Simulation summary

formula, space group, functional, formation energy [eV atom⁻¹]
Br3NaSn, R3c, r²SCAN+rVV10, -1.19
AgCuI2, I-42d, r²SCAN+rVV10, -0.20
C3Ca4, P6/mmm, r²SCAN, 0.07
Ba2CuNbO6, I41/amd, r²SCAN, -2.53
GeMoS4Ti, Pbcm, r²SCAN+rVV10, -0.93
CuCdSi3As5, P63/mmc, r²SCAN+rVV10, 0.13
Bi2Sc4Se9, C2/m, r²SCAN+rVV10, -1.43
GeLaP2, C2/m, r²SCAN+rVV10, -0.88
NO3Ti4, Pm-3m, r²SCAN, -2.38
InNb3O6, P21, r²SCAN, -2.46
MnS4ScZr, Imma, r²SCAN, -1.75
AlB2MnRe4, P-6m2, r²SCAN, -0.06